First-principles data

PBE0-D3(BJ) predicts that gaseous BiCl2(SMe) has a Bi-Cl distance (centre to ligand) of 2.443 Å, a Bi-S distance (centre to ligand) of 2.480 Å, an intrinsic atomic orbital charge on the central Bi of 1.00 e and a Bader charge on the central Bi of 1.39 e.